First-principles data

PBE run on hexagonal MgSi3 [P-6m2] finished: density = 2.736 g/cm³, mean distance to the nearest neighbour = 2.662 Å, lattice constant a = 3.016 Å, lattice constant c = 8.365 Å, mean distance from the Si site to its 12 nearest neighbours = 2.849 Å
PBEsol run on hexagonal ZrSiC2 [P63mc] finished: density = 4.508 g/cm³, mean distance to the nearest neighbour = 1.951 Å, lattice constant a = 3.354 Å, mean distance from the Zr site to its 4 nearest neighbours = 2.135 Å